DFT results

Compound	System	Functional	Remark	Molecular adsorption energy (negative if bound) [eV]
amorphous SiO2 with 4.1 OH per nm²	tricarbonyl(trimethylenemethane)ruthenium adsorbed on a full inhibitor layer of pivalic acid (bound by tBuCOOH + OH* → C5H9O2* + H2O; 2.8 per nm²), 1.45 nm² cell	r²SCAN+rVV10	not checked against measurements; one patch of a glass that a learned potential made; the slab has a lower form	-0.64